DFT results

the fourth transition state (TS4) of HF2⁻ attack on the Si-Sn bond of the SiGeSn model cluster SiH2(OH)-SnH3 in water (3 further explicit waters, etchant at 1 mol/L, associative path; at this point: H transfer) was studied in B3LYP-D4/C-PCM, where its distance between the central Si and the leaving Sn equals 5.341 Å and its unsigned wavenumber of the imaginary mode equals 565 cm⁻¹.

CHCC adsorbed on Al-terminated D023-ZrAl3(110) was studied in r²SCAN+rVV10//rev-vdW-DF2 (remark: the same calculation in rev-vdW-DF2 missed its lab check), where its formation energy (reference species: CH4(g), H2(g)) equals 4.75 eV.

Within hybrid DFT (HSE06), interstitial H near the interface of pseudomorphic Si on Si0.75Ge0.25(001) (d = 6.8 Å into Si from interface 1, 2-fold Si coordination for q = +1, 1-fold for q = -1) (remark: one site in one model; its depth differs with its charge) is found to have a net spin polarization N↑ − N↓ in charge state +1 of 0.00 μB, a nearest-neighbor distance of the H atom, to Si, charge state +1 of 1.590 Å and a q_IAO(H), charge state +1 of -0.14 e.

Within r²SCAN+rVV10, a tin cluster of 3 atoms on Ru(0001) precovered with a complete H layer in fcc threefold hollows (remark: this method missed its lab check; reactions weren't searched for, so a lower one may exist) is found to have an energy difference E(surface bonds broken) − E(lowest intact form) of 0.16 eV.